Simulation summary

With DFT (r2SCAN), we obtain for Co2MnY2 (space group #71) a largest atomic moment of 3.65 μB, a magnetisation of 0.00 T, a size of the spin polarisation at Fermi level of 0.0 % and a lead of parallel spins over the best other order of -23 meV per magnetic atom.